{"formula": "triclinic ordered Hf0.25Zr0.75O2", "sg": "P-1, no. 2", "xc": "HSE06", "calculated minimum direct energy gap [eV]": 5.35}
{"formula": "tetragonal Zn2GeS4", "sg": "I-4, no. 82", "xc": "HSE06", "minimum vertical separation between the two lowest conduction bands near the CBM (HSE06, up to 5 eV) [eV]": 0.82, "heavier-carrier mean m* from HSE06 [m_0]": 0.893}
{"formula": "hexagonal GeTe2", "sg": "P63/mmc, no. 194", "xc": "r²SCAN+D4, from the Fermi surface", "average unscreened plasma frequency [eV]": 4.06}
{"formula": "monoclinic TeSe5", "sg": "C2, no. 5", "xc": "HSE06", "calculated bandgap [eV]": 1.67}
{"formula": "trigonal EuIr2P2", "sg": "P3221, no. 154", "xc": "r²SCAN", "B0 [GPa]": 150}
{"formula": "Ca3Ga2Ge4O14", "sg": "C2", "case": "(110) surface", "xc": "r²SCAN", "surface energy per unit area [J/m^2]": 1.17}
{"formula": "orthorhombic Rb2PtO2", "sg": "Immm, no. 71", "xc": "r²SCAN", "B0 [GPa]": 63}
{"formula": "tetragonal ordered AgGa0.5Al0.5Te2", "sg": "I-4, no. 82", "xc": "AMSET without the carriers' screening of phonons (r²SCAN's bands fitted to HSE06's, with spin-orbit coupling)", "μh (AMSET, 600 K) [cm²/(V s)]": 52, "p-type PF_max (AMSET, 600 K) [μW/(cm K²)]": 16.9, "AMSET thermopower at 600 K for 10¹⁹ cm⁻³ hole doping [uV/K]": 339, "peak p-type ZT at 600 K with an assumed lattice thermal conductivity": 0.57, "AMSET-calculated p-type mobility at 600 K along the axis with the second-highest mobility [cm²/(V s)]": 48, "inverse hole lifetime due to polar phonons in the impurity-free crystal at 600 K [per ps]": 61.1}
{"formula": "hexagonal CaCuGe", "sg": "P-6m2, no. 187", "xc": "r²SCAN", "total magnetic moment per atom [Bohr magnetons per atom]": 0.00}
{"formula": "triclinic RuMo2Se4", "sg": "P-1, no. 2", "xc": "G0W0 with spin-orbit coupling", "calculated bandgap [eV]": 0.98, "expt.": "RuMo2Se4 (Chevrel phase, R-3): band gap = 1.3 eV"}
{"formula": "InGeSe3", "sg": "R-3", "xc": "HSE06", "calculated minimum direct energy gap [eV]": 1.91, "calculated SOC-corrected band gap [eV]": 1.71, "crystal density [g/cm3]": 4.97, "energy relative to competing phases [meV/atom]": -13}
{"formula": "orthorhombic CsAgZrTe3", "sg": "Cmc21, no. 36", "case": "temperature: 300", "xc": "r²SCAN+rVV10", "lattice thermal conductivity along the most conductive direction at 300 K (BTE, r2SCAN) [W m⁻¹ K⁻¹]": 1.27, "mean κ_lat at 300 K with no phonon–isotope scattering (r2SCAN phonon BTE) [W m⁻¹ K⁻¹]": 0.82, "relative weight of four-phonon processes in the scattering of heat-conducting phonons at 300 K (r2SCAN Boltzmann transport) [%]": 11.8, "phonon mean free path at which the normalized cumulative κL reaches 0.5 (BTE with r2SCAN, T = 300 K) [nm]": 12.7, "κph,a (300 K, r2SCAN BTE) [W m⁻¹ K⁻¹]": 1.27, "b-axis lattice thermal conductivity at 300 K from the Boltzmann transport equation with r2SCAN [W m⁻¹ K⁻¹]": 0.43}
{"formula": "rhombohedral CdInSbTe", "sg": "R3m, no. 160", "xc": "HSE06+D3", "calculated minimum direct energy gap [eV]": 1.00, "calculated SOC-corrected band gap [eV]": 0.74, "crystal density [g/cm3]": 5.91, "energy relative to competing phases [meV/atom]": 21}
{"formula": "monoclinic Ba2SiTe4", "sg": "P21/m, no. 11", "xc": "r²SCAN", "volume per atom [Å^3/atom]": 38.2}
{"formula": "DyAgIn2", "sg": "I4/mmm", "xc": "r²SCAN", "remark": "4f moments left out", "total magnetic moment per atom [Bohr magnetons per atom]": 0.00}
{"formula": "tetragonal ordered HgGe0.5Si0.5P2", "sg": "I-4, no. 82", "xc": "r²SCAN", "B0 [GPa]": 80}
{"formula": "tetragonal ordered InAs0.25P0.75", "sg": "I-42m, no. 121", "xc": "r²SCAN", "crystal density [g/cm3]": 4.93, "energy relative to competing phases [meV/atom]": 3, "atomisation energy per atom [eV atom⁻¹]": 3.21}
{"formula": "(221) A15 Ta3Au surface", "xc": "r²SCAN", "surface energy per unit area [J/m^2]": 2.52}
{"formula": "monoclinic Li4Al3Cr3Sb2O16", "sg": "Cm, no. 8", "xc": "r²SCAN+U", "remark": "without LO-TO splitting", "highest-frequency Γ mode without LO–TO splitting [cm⁻¹]": 826}
{"formula": "hexagonal ThNbSi3", "sg": "P63/mmc, no. 194", "xc": "Eliashberg theory (on r²SCAN's linear response, with PBEsol's spin-orbit correction)", "γ (r2SCAN, with SOC correction if any) [mJ/(mol K²)]": 4.58, "anisotropic Eliashberg Tc (r2SCAN, with any spin-orbit correction) [K]": 0.0, "λe-ph": 0.26, "Tc (isotropic Migdal–Eliashberg) [K]": 0.0, "electron–phonon coupling constant times mean square phonon energy (r2SCAN, including any spin–orbit correction) [meV²]": 213, "r2SCAN logarithmically averaged phonon energy ħω_log, with the spin-orbit coupling correction if any [meV]": 21.3}
{"formula": "Ni2Se", "sg": "P4/nmm", "xc": "r²SCAN, with independent particles", "optical constant k of the film at 365 nm": 2.55, "real part of the film's complex refractive index at 365 nm": 2.20}
{"formula": "cubic TaW7", "sg": "Im-3m, no. 229", "xc": "r²SCAN", "formation energy from the elements [eV atom⁻¹]": -0.06}
{"formula": "orthorhombic La3AlTe6", "sg": "Cmc21, no. 36", "xc": "r²SCAN", "rigidity modulus [GPa]": 17, "Young's modulus [GPa]": 45}
{"formula": "BiIn2GaS6", "sg": "P21/m", "xc": "Boltzmann equation in r²SCAN+rVV10", "Wigner coherence term as a fraction of the total lattice thermal conductivity at 300 K (r2SCAN, Boltzmann transport) [%]": 9.47, "ratio of largest to smallest principal lattice thermal conductivity at 300 K from the phonon Boltzmann equation at the r²SCAN level": 2.73, "smallest principal value of the lattice thermal conductivity tensor at 300 K from the Boltzmann transport equation with r²SCAN [W m⁻¹ K⁻¹]": 1.31, "mean relative phonon linewidth at 300 K (BTE, r2SCAN) [%]": 2.56, "orientation-averaged phonon thermal conductivity at 300 K from r²SCAN Boltzmann transport calculations [W m⁻¹ K⁻¹]": 2.11}
{"formula": "rhombohedral Ni4Be3Si", "sg": "R-3m, no. 166", "xc": "r²SCAN", "rigidity modulus [GPa]": 64, "Young's modulus [GPa]": 174}
{"formula": "tetragonal Sc4SiSe3", "sg": "I4/mmm, no. 139", "xc": "phonons alone in r²SCAN, at 300 K", "electron λ_mfp (300 K, r2SCAN, any SOC correction applied) [nm]": 7.6, "intrinsic (phonon-limited) resistivity ρ at 300 K [μΩ-cm]": 23.32}
{"formula": "HfFe6Ga6", "sg": "Immm", "xc": "r²SCAN", "rigidity modulus [GPa]": 77, "Young's modulus [GPa]": 195}
{"formula": "orthorhombic Tb3ThN4", "sg": "Cmmm, no. 65", "xc": "r²SCAN", "formation energy from the elements [eV atom⁻¹]": -1.90}
{"formula": "(110) tetragonal Ga2TeSe2 surface", "sg": "I41md, no. 109", "xc": "r²SCAN", "valence band maximum below the vacuum level [eV]": 5.64}
{"formula": "Ga2Te3", "sg": "Cc", "xc": "r²SCAN with spin-orbit coupling", "r2SCAN+SOC band gap [eV]": 0.72}
{"formula": "trigonal Lu3Sb2Se", "sg": "P-3m1, no. 164", "xc": "r²SCAN", "rigidity modulus [GPa]": 46, "Young's modulus [GPa]": 114}
{"formula": "tetragonal Ag2BeSnSe4", "sg": "I-4, no. 82", "xc": "HSE06", "highest zone-centre vibrational wavenumber from HSE06, excluding the LO shift [cm⁻¹]": 465, "HSE06 IIR of the most intense line [km/mol per formula unit]": 898, "total IR intensity per unit volume (HSE06) [km/mol per Å³]": 9.83, "fraction of the total IR intensity in the strongest line (HSE06) [%]": 47, "HSE06 frequency of the most intense IR mode [cm⁻¹]": 465}